DFT results

[HSE06] K2HOBr (space group #11): volume = 24 Å³/atom
[HSE06] Sr2Pd2In3 (space group C2/m), (001) surface, 20.9 Å film: theoretical band gap = 0.0 eV
[LDA] WPt3 (0001) surface (space group #194), thickness t = 9.2 Å: work function = 5.5 eV
[HSE06] Ca2RuZn6 (space group #164): theoretical band gap = 0.0 eV
[HSE06] Ti4MoIr5 (space group P4/mmm), (110) surface, 6.1 Å film: work function = 4.5 eV
[vdW-DF2] Rb2MoBr5I (space group #107), neutral I on the Br site (I_Br) (5-fold site), 36-atom host supercell: density of states within about 0.4 eV of the Fermi level = 0.415 states/eV per atom, spin polarisation near the Fermi level = 98.02 %, net spin moment of the cell = 8 μB, largest spin moment on one atom = 1.706 μB
[r²SCAN] Zr8Au (100) surface (space group #139), thickness t = 4.8 Å: density of states within about 0.2 eV of the Fermi level = 1.603 states/eV per atom
[rev-vdW-DF2] ε-Ti2N (space group #136): density of states within about 0.4 eV of the Fermi level = 0.524 states/eV per atom
[r²SCAN] SrAg2SnS4 (space group #23): volume = 24 Å³/atom
[r²SCAN] Co2Ni2InSb (space group #187) (remark: not the ground state): net magnetic moment = 0.5 μB/atom
[vdW-DF2] rock-salt TaC (space group Fm-3m), Cu substituting for Ta, 1 in 16: density of states within about 0.4 eV of the Fermi level = 0.336 states/eV per atom
[PBEsol] TaSi2 (space group #153), Pt dopant on a Si site (Pt_Si), 1 in every 18 substituted: substitution energy = 0.7 eV
[HSE06] Mo2SSe3 (space group #31): theoretical band gap = 1.4 eV
[PBEsol] BaSr2InO (space group #123), neutral Sr-site vacancy (V_Sr), 30-site supercell, all Δμ = 0 relative to the elemental phases: formation energy = 1.3 eV
[HSE06] Sc4Co2Cu (space group R-3m), (0001) surface, 14.1 Å film (remark: doubtful: it includes the strain energy of another functional's geometry): surface energy = 1.2 J/m2
[HISS] Ca4LaSe5 (110) surface (space group #139), thickness t = 8.9 Å (remark: doubtful: it includes the strain energy of another functional's geometry): surface energy = 0.5 J/m2